HfZrTi2Se8, freestanding sheet; HSE12; E_vac − E_CBM 5.1 eV
InGa2AsSb2 (Pm), neutral In vacancy (next to 1 As and 3 Sb), 24-atom cell, from the pure elements; PBEsol (remark: doubtful); energy of formation 1.8 eV
ordered In0.5Ga0.5F3 (11-20) surface (R-3, rhombohedral), slab thickness = 5.2 Å; LDA; ionization potential 10.1 eV
Ca2Mg9La (C2/m, monoclinic), zinc replacing magnesium (site 3 of 3), substitution level 1/27; PBEsol; N(E) within ~0.4 eV of EF 0.680 states/eV per atom
YFeF6 (C2/m), sheet, 1 layer; LDA; largest single-site spin moment (m_max) 4.278 μB
Au15AgIn4 (P4/mmm, tetragonal), neutral indium vacancy (site 2 of 2), periodic cell with 40 atoms; BEEF-vdW; N(E) within ~0.4 eV of EF 0.331 states/eV per atom
LaYP2 (R-3m, rhombohedral); LDA; N(E) within ~0.2 eV of EF 0.114 states/eV per atom
Ag2HgSnSSe3 (Cm, monoclinic), gold replacing mercury, substitution level 1/4; LDA (remark: doubtful: it includes the strain energy of another functional's geometry); substitution energy E_sub 1.2 eV
TiAlBr6 (R-3); r²SCAN; average volume per atom 26 A^3/atom
LiNb4O6 (Pmmm, orthorhombic), neutral lithium antisite on the niobium site (site 3 of 3), 33 atoms per supercell, pure elements as reference; r2SCAN+SOC (remark: doubtful: it includes the strain energy of another functional's geometry); energy of formation 1.2 eV
half-Heusler VRuSb (110) surface, slab thickness = 12.7 Å; HSE06; E_vac − E_CBM 4.1 eV
stannite Cu2CdGeTe4; PBEsol; calculated largest energy gap near the Fermi level 0.318 eV; calculated energy separation between the highest filled and lowest empty states 0.000 eV
ordered CdS0.2Te0.8 (Cm, monoclinic), neutral tellurium antisite on the cadmium site (site 3 of 5), periodic cell with 30 atoms; LDA; calculated energy separation between the highest filled and lowest empty states 0.334 eV
SnGeSb4Te8 (C2/m, monoclinic), freestanding sheet, 2 monolayers; r2SCAN+rVV10 (remark: doubtful: two programs disagree under rev-vdW-DF2); energy of cleavage 0.3 J/m^2
TiPd2 (I4/mmm, tetragonal); HISS; N(E) within ~0.4 eV of EF 0.392 states/eV per atom
Hf3Zr3IrSb2 (P31m, trigonal), neutral hafnium vacancy, 27 atoms per supercell, pure elements as reference; PBEsol; energy of formation 2.8 eV
TlZnCl3 (C2/m); PET-MAD-S 1.6 (machine-learned potential); wavenumber of the lowest-lying optical phonon at the Brillouin zone centre (negative if imaginary) 28.28 cm^-1
ZrNbNiP (010) surface (P2_1/m, monoclinic), slab thickness = 3.6 Å; r2SCAN+rVV10; N(E) within ~0.2 eV of EF 0.713 states/eV per atom
Heusler YCu2In (Fm-3m); PBEsol; E_f -0.4 eV atom⁻¹
K2Hf2Br5Cl (Amm2); r²SCAN (remark: doubtful: the cell and its end members may not have kept one structure); excess enthalpy over a mechanical mixture of P63/mmc KHfCl3 and P63/mmc KHfBr3 -0.140 meV atom⁻¹
LaPd4Al (Cmmm, orthorhombic), hafnium replacing lanthanum, substitution level 1/6; r²SCAN; substitution energy E_sub 2.0 eV
ordered Mg0.4Zn0.6O (Imm2, orthorhombic); r²SCAN; lattice parameter a 3.236 angstrom; lattice parameter b 16.15 angstrom; c-axis lattice parameter 4.525 angstrom; mass per unit volume 4.559 g cm⁻³; average distance from each atom to its closest neighbor 1.966 angstrom; average nearest-neighbor distance around Zn (CN = 4) 1.981 angstrom
Zr3Ti4As4 (Immm, orthorhombic), germanium replacing arsenic (8-fold site), 25% Ge-doped; LDA; N(E) within ~0.4 eV of EF 0.782 states/eV per atom
Sr2Ag2Ge (C2/c, monoclinic); HSE06 (remark: doubtful: it includes the strain energy of another functional's geometry); E_f -0.4 eV atom⁻¹